Calculated properties

MACE-MPA-0 (machine-learned potential) gives ordered Sn0.5Si0.5Se2 (#14) a bulk modulus of 40 GPa. PET-OMat-S (machine-learned potential) gives ordered Ta0.5Nb0.5Al3 (#12) a bulk modulus of 126 GPa. MACE-MPA-0 (machine-learned potential) gives Ru7Rh3 (#156) a bulk modulus of 328 GPa. PBE+D3(BJ) gives ordered In0.5Ga0.5Se (#186) a bulk modulus of 29 GPa. MEAM (force field) gives Co3Pd (#44) a bulk modulus of 275 GPa. MACE-MPA-0 (machine-learned potential) predicts that ScTiAl2O6 (R3) has a bulk modulus of 184 GPa. PBEsol gives ordered Mg0.5Zn0.25Hg0.25S0.25Te0.75 (#25) a bulk modulus of 43 GPa. PBEsol gives ordered Mg3As1.5P0.5 (#166) a bulk modulus of 54 GPa. PET-OMat-S (machine-learned potential) predicts that Cs5KZnSe4 (#9) has a bulk modulus of 15 GPa. PBEsol gives Ti2CoCuSb2 (R3m) a bulk modulus of 131 GPa. SevenNet-0 (machine-learned potential) gives ordered MgGeAs1.5P0.5 (#5) a bulk modulus of 52 GPa. rev-vdW-DF2 gives Pt (#225) a bulk modulus of 271 GPa. When it is measured, the bulk modulus is 277 GPa (fcc).